Simulation summary

Crystal & Symmetry & System & Theory & Remark & ΔEf [eV] \\
\hline
Ba₂RuH₆ & Fm3̄m & neutral Ba monovacancy, 36-atom simulation cell, with respect to the elemental phases & LAK & doubtful: it includes the strain energy of another functional's geometry & 5.65 \\